First-principles data

Crystal & Space group & Case & Functional & Remark & Result \\
\hline
Tl5Te2Br & I4/mcm & S substituting for Br, 1 in 4 & HSE06 & - & calculated widest gap near the Fermi level 0.757 eV; calculated gap between filled and empty levels 0.000 eV \\
TiRh2Sn & I4/mmm & (100) surface, 4.1 Å film & HSE06 & - & calculated band gap 0.00 eV \\
NbW3Co3NiGe4 & Pm & - & LDA & doubtful: it includes the strain energy of another functional's geometry & formation energy -0.21 eV per atom \\
tetragonal Mg2 Sc1 Zn1(110) surface & P4mm & slab thickness = 13.3 Å & r2SCAN & - & work function 3.59 eV \\